Computed values

r2SCAN+U run on calcium manganese oxide CaMn2O4 [P21/m] finished: Mn 3d orbital occupancy per atom = 4.9, centre of gravity of the occupied Mn 3d states with respect to the top of the valence band = -3.71 eV, O 2p orbital occupancy per atom = 5.2, centre of gravity of the occupied O 2p states with respect to the top of the valence band = -3.41 eV
r2SCAN+U run on La2ZnMnO6 [C2/m] finished: hole effective mass along the b axis = 0.85 m_0, hole effective mass at 2° from the c axis = 1.2 m_0, m* of holes at 2° from the normal to (100) = 6.9 m_0
r2SCAN meta-GGA run on Zr3IrPdAuZn3 [P-6] finished: optical absorption per unit volume of a small spherical particle in water between 400 and 700 nm = 14 μm²/μm³, optical absorption per unit volume of a small spherical particle in water between 700 and 1350 nm = 5.4 μm²/μm³
r2SCAN meta-GGA run on Sc-Ni-Cu compound Sc3NiCu2 [Cmmm] finished: position of the reflectivity dip = 480 nm, dip reflectivity R_dip = 33 %
r2SCAN meta-GGA run on Ba2Pd6InSb [R-3m] finished: real permittivity ε′ at 633 nm = 1.0, imaginary permittivity ε″ at 633 nm = 16
r2SCAN+rVV10 shifted to the HSE06 gap run on Tl3Tm2SbS6 [C2/m] (remark: 4f levels left out) finished: calculated absorption onset relative to the band gap = 0.41 eV, optical absorption edge at 10 μm⁻¹ (direct transitions only) = 2.29 eV, 589 nm absorption coefficient due to k-conserving transitions = 7.2 per μm, ideal solar conversion efficiency of a 0.5 micron thick PV cell without phonon-assisted absorption = 19.6 %
r2SCAN+U run on RbMn(CO3)2 [P-1] finished: energy separation to the next valence band of the same spin = 0.37 eV
r2SCAN+rVV10 run on C16H12ClFN2 [P-1] finished: cell volume per atom = 10.1 Å3/atom
r2SCAN meta-GGA run on ordered Ag2Te0.5S0.5 [C2/c] finished: average partial charge on silver by Bader partitioning = 0.29 e, average partial charge on tellurium by Bader partitioning = -0.37 e, average partial charge on sulfur by Bader partitioning = -0.79 e
r2SCAN meta-GGA run on ScMgPd4Sn2 [R-3m] finished: reflectance at a wavelength of 450 nm = 41 %, reflectance at a wavelength of 550 nm = 46 %, reflectance at a wavelength of 633 nm = 43 %, reflectance at a wavelength of 650 nm = 42 %
r2SCAN+U shifted to the HSE06 gap run on trirutile Cr2MoO6 finished: zero-frequency electronic refractive index = 2.64, ε∞ = 6.97, RI at 589 nm = 2.96, optical birefringence (λ → ∞) = 0.122, optical anisotropy Δn (589 nm) = 0.105, optical absorption edge at 1 μm⁻¹ (direct transitions only) = 2.35 eV
r2SCAN meta-GGA run on Cu-Au-Zn-Al compound CuAu4ZnAl2 [R-3m] finished: Al 3p orbital occupancy per atom = 2.8, band center ε_3p − EF of occupied Al states = -4.56 eV
r2SCAN meta-GGA run on Sr3Ni6Sb4P2 [Immm] finished: free-carrier plasma energy without interband screening = 3.26 eV, lowest principal unscreened plasma frequency = 1.90 eV, ħω of the lowest plasmon = 15.08 eV, LSPR quality factor −ε′/ε″ (λ = 633 nm) = 0.13, percentage of solar radiation absorbed by an opaque slab = 47 %, visible light transmittance of a 10 nm film = 38 %
r2SCAN+rVV10 run on lanthanum uranium selenide La2U2Se9 [Pmma] finished: DOS(EF) = 0.20 per eV per atom
r2SCAN meta-GGA run on Ti-Ni-Zn compound Ti2Ni3Zn [P-3m1] finished: elastic tensor component C11 = 273 GPa, elastic tensor component C12 = 129 GPa, elastic tensor component C13 = 115 GPa, elastic tensor component C33 = 286 GPa, elastic tensor component C44 = 42.2 GPa, elastic tensor component C14 = 21.3 GPa
r2SCAN+rVV10 run on C16H24CoN2O14S2 [P-1] finished: minimum Co–O interatomic distance = 2.05 angstrom